| compound | system | method | remark | result |
|---|---|---|---|---|
| the reaction Ta(CH3O)2N* → Ta(CH3O)N* + CH3O* on N-terminated ε-TaN(10-11) | - | optB88-vdW//rev-vdW-DF2 | this method puts whole depositions too far uphill | reaction energy at infinite separation of the adsorbed species 0.22 eV |
| a-Si₃N₄ surface bearing 4.3 NH₂ groups and 4.3 NH groups per nm² | reaction N-H* + EtI → N-C2H5* + HI (EtI = iodoethane), lateral cell area: 1.16 nm² | ωB97M-V//r2SCAN+rVV10 | not checked against measurements; its edge-sharing tetrahedra may be unusually reactive; one patch of a glass that a learned potential made; the slab has a lower form | ΔE_rxn (separated reactants → separated products) 0.18 eV |
| the reaction CCN* → C2* + N* on Al/Ir-terminated IrAl(110) | - | rev-vdW-DF2 | not checked against measurements | reaction energy at infinite separation of the adsorbed species -0.16 eV |
| OH-terminated amorphous HfO₂ (6.7 OH nm⁻²) | reaction InMe3 → InMe2* + Me* (InMe3 = trimethylindium), lateral cell area: 1.19 nm² | HSE06-D3(BJ)//r2SCAN+rVV10 | not checked against measurements; one patch of a glass that a learned potential made | reaction energy with the products still adsorbed, referenced to the separated reactants -1.04 eV |
| NH₂NH(ads) → NH₂N(ads) + H(ads) on the Mo(111) surface | - | optB88-vdW//rev-vdW-DF2 | not checked against measurements | reaction energy at infinite separation of the adsorbed species -0.27 eV |
| CH₃CH(CH₃)OH(ads) → CH₃CH(CH₃)O(ads) + H(ads) on the W(110) surface | - | optB88-vdW//rev-vdW-DF2 | not checked against measurements | reaction energy at infinite separation of the adsorbed species -1.51 eV |
| breakdown of Al(CH₃)₂Cl already adsorbed on Al/Co-terminated CoAl(110) into Al(CH₃)Cl* and CH₃* | - | RPBE//rev-vdW-DF2 | this method puts whole depositions too far uphill | reaction energy at infinite separation of the adsorbed species -0.50 eV |
| amorphous In₂O₃ network | reaction In-O + H2O → In-OH + H-O of one molecule with one In-O bond, at one representative 2.19 Å In–O bond, attacked In coordinated by 6 O, leaving O by 4 In at 98°, 106° and 108° to that bond | PBE0-D3(BJ) on r2SCAN+rVV10 geometries | the same calculation in r2SCAN+rVV10 missed its lab check on reaction energies; a learned potential made the glass; other bonds change too; the search is unsure in glasses with a metal; the molecule falls apart with no barrier; the attacked bond doesn't fully break; counted from a lower form of the glass | ΔE_rxn (vs. free molecule + empty glass, negative = favourable) 0.66 eV |